First-principles data

r²SCAN+rVV10 predicts that AlInLi2Te4 [I-4] has a volumetric mass density of 4.44 g/cm³, a signed distance to the hull of all other phases (positive above) of -1 meV per atom and an E_coh of 3.24 eV atom⁻¹. rev-vdW-DF2 predicts that C2Cl4F2 [P21/c] has a volumetric mass density of 2.14 g/cm³ and a signed distance to the hull of all other phases (positive above) of 45 meV per atom. r²SCAN predicts that aluminium tetraoxycarbide [Cmc21] has a volumetric mass density of 2.74 g/cm³, a signed distance to the hull of all other phases (positive above) of -2 meV per atom and an E_coh of 6.21 eV atom⁻¹. r²SCAN gives B2Ba3Pd7 [R-3m] a volumetric mass density of 8.70 g/cm³, a signed distance to the hull of all other phases (positive above) of 47 meV per atom, an E_coh of 4.47 eV atom⁻¹ and a Fermi-level density of states of 0.26 per eV per atom.